{"formula": "perovskite SrHfO3 with 1 Ge for Hf in 8 formula units", "case": "stress-free, space group R-3, pseudocubic axes a ≤ b ≤ c", "xc": "PBEsol on r2SCAN+rVV10 geometries", "remark": "this method missed its lab check; functionals give different space groups", "ε_∞,aa": 4.44, "ion-clamped dielectric constant along b": 4.44, "clamped-ion dielectric constant in the c direction": 4.44}
{"formula": "16-formula-unit rock-salt MgO supercell with 1 Sc_Mg and 1 N_O", "case": "lowest-energy configuration found, zero stress, space group I4mm, pseudocubic axes with a ≤ b ≤ c", "xc": "PBEsol", "remark": "the same calculation in PBEsol on the r2SCAN+rVV10 structure missed its lab check", "ε_∞,aa": 3.40, "ion-clamped dielectric constant along b": 3.40, "clamped-ion dielectric constant in the c direction": 3.52}
{"formula": "perovskite-structured GdScO3", "case": "(111) epilayer with +2% biaxial strain, sp. gr. P21/c, pseudocubic a ≤ b ≤ c", "xc": "PBEsol on r2SCAN+rVV10 geometries", "remark": "this method missed its lab check", "ε_∞,aa": 4.92, "ion-clamped dielectric constant along b": 4.92, "clamped-ion dielectric constant in the c direction": 4.67}
{"formula": "perovskite (SrZrO3)_8 cell with In occupying 1 and Ta occupying 1 of the Zr positions", "case": "lowest-energy configuration found, zero stress, space group P-1, pseudocubic axes with a ≤ b ≤ c", "xc": "PBEsol", "remark": "the same calculation in PBEsol on the r2SCAN+rVV10 structure missed its lab check", "ε_∞,aa": 4.62, "ion-clamped dielectric constant along b": 4.65, "clamped-ion dielectric constant in the c direction": 4.66}
{"formula": "TiO2 (anatase, 16 f.u.) with Ti partially replaced by 1 Ga and 1 V", "case": "lowest-energy configuration found, zero stress, space group P1, axes of the ideal anatase cell with a ≤ b", "xc": "LDA", "remark": "the same calculation in PBEsol on the r2SCAN+rVV10 structure missed its lab check", "ε_∞,aa": 6.89, "ion-clamped dielectric constant along b": 6.74, "clamped-ion dielectric constant in the c direction": 6.33}
{"formula": "rutile TiO2 with 1 Sc for Ti and 1 Sb for Ti in 16 formula units", "case": "lowest arrangement found, stress-free, space group Fmm2, the ideal rutile cell's axes a ≤ b", "xc": "PBEsol", "remark": "the same calculation in PBEsol on the r2SCAN+rVV10 structure missed its lab check", "ε_∞,aa": 6.77, "ion-clamped dielectric constant along b": 6.77, "clamped-ion dielectric constant in the c direction": 7.91}
{"formula": "perovskite CaTiO3 with 1 Cd for Ca in 8 formula units", "case": "stress-free, space group Pm, pseudocubic axes a ≤ b ≤ c", "xc": "PBEsol", "remark": "the same calculation in PBEsol on the r2SCAN+rVV10 structure missed its lab check", "ε_∞,aa": 6.33, "ion-clamped dielectric constant along b": 6.32, "clamped-ion dielectric constant in the c direction": 6.14}
{"formula": "rock-salt MgO with 2 Nb for Mg and 6 Li for Mg in 16 formula units", "case": "lowest arrangement found, stress-free, space group Fmmm, pseudocubic axes a ≤ b ≤ c", "xc": "PBEsol on r2SCAN+rVV10 geometries", "remark": "this method missed its lab check", "ε_∞,aa": 3.71, "ion-clamped dielectric constant along b": 3.66, "clamped-ion dielectric constant in the c direction": 3.66}